At the r²SCAN+rVV10 level, a MoSSe homobilayer with atomic sequence S-Mo-Se-Se-Mo-S from the bottom, stacked midway between AbA BcB and AbA CaC (out-of-plane pressure of 8 GPa, stacking labeled bottom to top, anions in uppercase) (remark: not checked against measurements) shows a ΔH relative to AbA BcB of 56.45 meV per unit cell and a van der Waals gap (distance between facing atomic planes) of 2.851 Å.